Computed values

We ran DFT (PBE) on beta-BiPd (+1.5% axial strain along [100] at fixed cross-section) and found that its mean nearest-neighbour (NN) spacing is 2.912 Å, its shortest Bi–neighbor distance in the first coordination shell is 2.889 Å and its maximum first-shell bond length around bismuth is 3.293 Å.